Calculated properties

- BiGaS₃ [Ama2, #40]: HSE06+D3 formation energy -0.6 eV per atom
- Ca₃Zr₂O₇ [Cmc2₁, #36]: r2SCAN+rVV10 formation energy -3.6 eV per atom
- LiFe₂P₂ [I4/mmm, #139]: r²SCAN formation energy -0.5 eV per atom
- Sr₂ThO₄ [Pbam, #55]: r²SCAN formation energy -3.5 eV per atom